r2SCAN gives Ta on Ir's site in amorphous Ir45Ta55 (mean over sites) (remark: not checked against measurements; a learned potential made the glass; only 1 site gave a value; sites were chosen for an easy hop of the host's atom) a solute–vacancy binding energy for an adjacent Ir vacancy (positive = attraction) of -0.21 eV.